Crystal  Space group  System  Method  Remark  Result
indium gallium oxide (amorphous, 1 In per 1 Ga)  -  O atom (bonded to 3 In; 2.95 Å from the defect) at an O vacancy holding two H (charge +2; as one H on metal and a hydroxyl; the missing O was bonded to 2 In and 2 Ga; nearest metals Ga at 2.0 Å, In at 2.3 Å, Ga at 2.3 Å, In at 3.0 Å and In at 3.3 Å)  DFT (r2SCAN)  such values missed their lab check; a learned potential made the glass  quadrupole coupling C_Q of ¹⁷O 4.03 MHz; field-gradient asymmetry η 0.35
amorphous SiO2 with 4.1 OH per nm²  -  N atom (in a molecule with no bond to the surface; bonded to 2 C and Zr; one of 3 alike) of intact adsorbed ZrCp(NMe2)3, coverage 0.69 per nm²  r²SCAN ΔSCF on r²SCAN+rVV10 geometries  not checked against measurements; one small patch, and a learned potential made the glass; the surface is metastable, as it has a lower form; at best metastable, as a reacted form is lower  core-level N 1s binding-energy shift (relative to N bonded to 2 C and Zr in gaseous ZrCp(NMe2)3, a mean over 3 such atoms) 0.66 eV; initial-state part of the N 1s shift (relative to N bonded to 2 C and Zr in gaseous ZrCp(NMe2)3, a mean over 3 such atoms) 1.31 eV; final-state (screening) part of the N 1s shift (relative to N bonded to 2 C and Zr in gaseous ZrCp(NMe2)3, a mean over 3 such atoms) -0.65 eV
a-In₂O₃  -  O atom (bonded to 4 In; 2.76 Å from the defect) at an O vacancy holding two H (charge 0; as two H on metals; the missing O was bonded to 4 In; nearest metals In at 2.0 Å, In at 2.2 Å, In at 2.3 Å, In at 2.4 Å and In at 3.3 Å)  DFT (r2SCAN)  not checked against measurements; a learned potential made the glass; with the core hole its sign may differ  initial-state O 1s binding-energy shift (relative to its element's mean in the defect-free film) -0.07 eV; initial-state O 1s binding-energy shift (relative to the same atom without the defect) 0.07 eV
Ge(110) with one H bonded to every outermost Ge atom  -  etch step (*Ge)(*GeH)2GeBr + Br2(g) → (*Ge)(*GeH)GeBr2 + *GeHBr (Br2 breaking the Ge-Ge chain bond), periodic surface cell, 1.36 nm² in area  r²SCAN+rVV10  not checked against measurements  reaction energy (from the separated reactants to the product, at the best site found) -0.33 eV
the reaction Ni(CH2CHCH2)(Cp)* → Ni(CH2CHCH)(Cp)* + H* on Ni-terminated δ-Ni2Si(100) (axes b < a < c) precovered with 2.9 N(CH3)2 per nm²  -  1.05 nm² cell  harmonic transition-state theory on RPBE//rev-vdW-DF2  the layer rearranges into a higher form than its reference, and a lower one may exist; an adsorbate's ring lies on the surface, and has nearly left its metal; the surface itself rearranges; may be too fast, as any rise to the separated fragments isn't counted; the reactant is unbound in this method, so this means little  log10 of the forward rate constant in s⁻¹ (200 °C) 6.3; log10 of the forward rate constant in s⁻¹ (300 °C) 7.5; log10 of the forward rate constant in s⁻¹ (400 °C) 8.4
vapor-phase ligand metathesis of RuH₃F₂ with SiH₄ giving RuH₄F and SiH₃F  -  -  ωB97X-D3(BJ)  -  Ru-H distance (new bond in the first product) 1.55 Å; Ru-H Mayer bond order (new bond in the first product) 0.90; Hirshfeld charge on the Ru in the first product 0.44 e; Si-F distance (new bond in the second product) 1.61 Å; Si-F Mayer bond order (new bond in the second product) 1.06; Hirshfeld charge on the Si in the second product 0.43 e
the gas-phase protolysis SiH3CH3 + H2 → SiH4 + CH4  -  -  PBE0-D3(BJ)//ωB97X-D3(BJ)  -  reaction enthalpy at 298 K -16.8 kJ/mol
HfSiO₄  I4₁/amd, #141  complex formed by P incorporated on the Si sublattice and Y incorporated on the Hf sublattice (PSi–YHf), charge state -2  DFT (r2SCAN)  such values missed their lab check  initial-state O 1s binding-energy shift from the perfect crystal (one atom 0.5 Å from the defect's centre) -0.46 eV; initial-state O 1s binding-energy shift from the perfect crystal (one atom 2.2 Å from the defect's centre) 0.11 eV; initial-state O 1s binding-energy shift from the perfect crystal (one atom 2.4 Å from the defect's centre) -0.15 eV; initial-state O 1s binding-energy shift from the perfect crystal (one atom 2.7 Å from the defect's centre, the lower in value of 2 sorts there) -2.29 eV; initial-state O 1s binding-energy shift from the perfect crystal (one atom 2.7 Å from the defect's centre, the higher in value of 2 sorts there) -0.82 eV; initial-state O 1s binding-energy shift from the perfect crystal (one atom 3.0 Å from the defect's centre, the lower in value of 2 sorts there) -0.85 eV
amorphous In-Ga-Zn oxide (In:Ga:Zn = 3:1:1)  -  Ga atom (neighbours O at 1.88, 1.96, 1.96 and 2.01 Å; H at 1.66 Å; nearest metal In at 2.95 Å; 1.66 Å from the defect) at an O vacancy with one H 2.8 Å away (charge -1; as H on metal; the missing O was bonded to 3 In and 1 Ga; the metals nearest to the vacant site are Ga at 1.4 Å, In at 2.0 Å, In at 2.5 Å, In at 3.6 Å and Ga at 3.9 Å)  HSE06 ΔSCF on r²SCAN geometries  not checked against measurements; a learned potential made the glass; metals trap two of the electrons, and in HSE06 such forms are almost never as stable as charge +1; without the cell's charged background, about 0.2 eV higher per unit of positive charge  core-level Ga 2p binding-energy shift (relative to its element's mean in the defect-free film) -0.28 eV
indium gallium oxide (amorphous, 2 In per 1 Ga)  -  O atom (neighbours In at 2.03 Å (which has 4 O), In at 2.04 Å (4 O), In at 2.12 Å (6 O); 1.82 Å from the defect) at an O vacancy (charge +2; the missing O was bonded to 3 In and 1 Ga; nearest metals In at 2.3 Å, Ga at 2.4 Å, In at 2.5 Å, In at 3.2 Å and Ga at 3.5 Å), 1 eV broadening applied, energy calibrant: measured ZnO peak  LAK with a full core hole on r²SCAN geometries  such values missed their lab check; a learned potential made the glass  onset of the O K-edge absorption (where the cross-section reaches 0.25 Mb) 531.58 eV; centroid of the O K-edge absorption (over 528 to 548 eV) 538.33 eV; peak energy of the O K-edge absorption (1st of 2 peaks) 533.0 eV; peak energy of the O K-edge absorption (2nd of 2 peaks) 537.5 eV
hydroxyl-covered (0001) face of alpha-Al₂O₃ with 15.3 bridged OH groups/nm²  -  band of the Al-O stretch of OH bonded to two Al and Hf (mixed with the motion of the slab's own bonds; antisymmetric Al-O stretch of OH bonded to two Al; the lower in wavenumber of 2 such; one mode per cell) at the reacting site before the step O-H* + (O)2HfCl2* → (O)3HfCl* + HCl (earlier: HfCl4 binds at O-H and loses Cl as HCl, then the grafted group loses Cl as HCl to another O-H), computational cell 1.4 nm² in area  rev-vdW-DF2  -  mean length of the stretching bonds 1.894 Å
a-InGaZnO (In:Ga:Zn = 1:2:1)  -  O atom (bonded to 2 In and 2 Ga; 2.86 Å from the defect) at an O vacancy holding one H (charge -1; as H on metal; the missing O was bonded to 1 In and 2 Ga; nearest metals Ga at 1.9 Å, In at 2.0 Å, Ga at 2.5 Å, Zn at 2.7 Å and In at 3.1 Å)  DFT (r2SCAN)  such values missed their lab check; a learned potential made the glass; metals trap two of the electrons, and in HSE06 such forms are almost never as stable as charge +1; includes a lasting rearrangement of the glass  quadrupole coupling C_Q of ¹⁷O -2.24 MHz; field-gradient asymmetry η 0.47
dissociation step *CCHCHCHCO → *CHCHCHC + *CO on the (100) facet of Rh  -  -  harmonic transition-state theory on rev-vdW-DF2  this method missed its lab check on barriers  log10 of the forward rate constant in s⁻¹ (200 °C) 9.7; log10 of the forward rate constant in s⁻¹ (300 °C) 10.4; log10 of the forward rate constant in s⁻¹ (400 °C) 10.9; log10 of the backward rate constant in s⁻¹ (300 °C, per site at unit coverages) 2.8
gaseous SiFBr2  -  name: dibromofluorosilyl radical  binary-encounter-Bethe (BEB) theory on G0W0 levels//ωB97X-D3(BJ)  not checked against measurements  total electron-impact ionization cross section at 10 eV 0.0569 Å²; total electron-impact ionization cross section at 12 eV 0.413 Å²; total electron-impact ionization cross section at 15 eV 2.15 Å²; total electron-impact ionization cross section at 20 eV 5.02 Å²; total electron-impact ionization cross section at 30 eV 8.79 Å²; total electron-impact ionization cross section at 50 eV 11.6 Å²
cubic Sc₂O₃  -  Co incorporated on the Sc sublattice (CoSc), substitutional site 8a, coordination number 6 with O ligands, mean bond length at the site 2.12 Å  DD-RSH-CAM  less sure for a partly filled d or f shell; the host's gap may be too wide; this method missed its lab check  transition level above valence band (+1/0) 1.37 eV; transition level below conduction band (+1/0) 5.91 eV; transition level above valence band (0/-1) 2.97 eV; transition level below conduction band (0/-1) 4.30 eV
hydroxylated monoclinic HfO2(-111), with 2.3 terminal OH and 2.3 bridging OH per nm²  -  band of the symmetric W-F stretch of F bonded to W (one mode per cell) at the reacting site after the step O-H* + WF6 → O-WF5* + HF, 1.3 nm² cell  DFT-PBEsol  not checked against measurements; other bonds also changed, which the equation doesn't show; the product may have lower forms  infrared intensity (per cell, field normal to the surface) 55 km/mol
CH₂ on F-precovered Ru(0001) (11.8 F/nm²)  -  slab area 1.02 × 10⁻¹⁴ cm² per cell  RPBE//rev-vdW-DF2  the same calculation in rev-vdW-DF2 missed its lab check on clean surfaces  formation energy (against CH4(g) and H2(g)) 1.96 eV; change in adsorption energy from the clean surface (positive if weaker) 1.02 eV
ZB InP  -  native P interstitial (Pᵢ), charge 0, Cs symmetry, local vibrational mode: the 3rd highest of 3 found about its light atoms, mostly of atoms other than the defect's P, in a phonon gap  DFT (r2SCAN)  its lab check passed, but had no case like this  harmonic wavenumber 252 cm-1; harmonic wavenumber (64-site cell, one k-point) 254 cm-1
TaN  P-6m2, #187  cleavage fracture on a (10-10) plane decorated with Pt_Ta substitutional defects, WC-type lattice, Pt density 2.95 nm⁻² or 1 in 4 primitive plane cells, charge-neutral cell, cut between atomic layers 1.70 Å apart, exposing N on one side and Ta on the other  DFT (r2SCAN)  r2SCAN probably overstates the clean faces' magnetism  rigid separation energy (at a rigid opening of 0.25 Å) 0.515 J/m²; rigid separation energy (at a rigid opening of 0.45 Å) 1.302 J/m²; rigid separation energy (at a rigid opening of 0.65 Å) 2.130 J/m²; rigid separation energy (at a rigid opening of 0.9 Å) 3.024 J/m²; rigid separation energy (at a rigid opening of 1.4 Å) 4.014 J/m²; rigid separation energy (at a rigid opening of 2.2 Å) 4.401 J/m²
the reaction N2H4* + F* → NH2NH* + HF* on Ir(100)  -  -  r²SCAN+rVV10//rev-vdW-DF2  the same calculation in rev-vdW-DF2 missed its lab check; a lower minimum lies just before the saddle  activation barrier from the separately adsorbed reactants 0.44 eV
sphalerite ZnSe  -  Ga incorporated on the Zn sublattice (GaZn), q = +1, n_def = 1 × 10²⁰ cm⁻³, no scattering by free carriers  r²SCAN + T-matrix and Boltzmann transport  this method missed its lab check on dopants that give free carriers  lattice thermal conductivity at 300 K (with only the defect's mass change) 18.2 W/(m K)
In substituting for Hf near the a-HfO₂/a-InGaZn₄O₇ interface  -  a-HfO₂, 2.0 Å from interface 2, 8-fold O-coordinated site, EF = VBM of a-InGaZn₄O₇, μ referenced to tetragonal In and hcp Hf  HISS  one site in one model; includes a wider rearrangement of the stack; not converged with the cell's size; a hybrid's energy for a metal is a doubtful reference; not checked against measurements  formation energy (charge 0) 7.77 eV
bare Co(0001)  -  recoil ejection of Co from the surface, kick along the outward normal to the Co atom, which has 9 Co-Co bonds to the surface and is outermost, 0.63 nm² cell at 0 K, one trajectory after a recoil of 6.708 eV  r²SCAN molecular dynamics  -  rise of the Co (at 108.7 fs) 3.52 Å; rise of the Co (at 140.84 fs) 4.05 Å; rise of the Co (at 175.39 fs) 4.53 Å
HfC  Fm-3m, #225  Cd incorporated on the C sublattice (CdC)  DFT (r2SCAN)  -  Bader charge of Cd -0.53 e; magnetic moment of Cd 0 μB; relaxation volume 17.2 Å³; shortest Cd-Hf distance 2.59 Å; shortest Cd-C distance 3.28 Å